Compound	Space group	System	Functional	Remark	Result
PrBiTe₂Cl₂	No. 99	-	PBE+D3(BJ)	-	E_f -1.27 eV atom⁻¹
Sr₂HfRuO₆	No. 12	(001)-plane biaxial strain: +4.5%	MS2	-	near-Fermi-level density of states (DOS, window half-width ≈ 0.2 eV) 0.124 states/eV per atom; spin polarization near E_F -91.18 %; highest spin moment of any atom 1.478 μ_B
Sn₃Si₂GeSe₁₂	No. 1	-	mBJ	doubtful	average electron effective mass 1.16 m_e
cubic tungstic oxide	-	-	PET-OMAD-S (machine-learned potential)	-	ΔE (vs. Im3̄ phase) 0.31 meV/atom